Calculated properties

## Zn on Al's site near the interface of amorphous Al2O3 on amorphous InGaZn4O7, 5.1 Å into the amorphous Al2O3 from interface 2, at a site bonded to 5 O
HISS results
remark: one site in one model; shallow levels aren't counted; includes a wider rearrangement of the stack
stable charge state q at EF = EV (amorphous InGaZn₄O₇): 1 e
thermodynamically stable charge state for EF at the a-InGaZn₄O₇ CBM: -1 e

## regular O atom (as a self-trapping site) near the interface of amorphous HfO2 on amorphous InGaZn4O7, at a depth of 2.3 Å in amorphous InGaZn₄O₇ from interface 2, with 1 Ga, 1 In and 1 Zn nearest neighbors
r²SCAN results
remark: one site in one model; shallow levels aren't counted; a stable charge may be missing
stable charge state q at EF = EV (amorphous InGaZn₄O₇): 1 e
thermodynamically stable charge state for EF at the a-InGaZn₄O₇ CBM: 0.00 e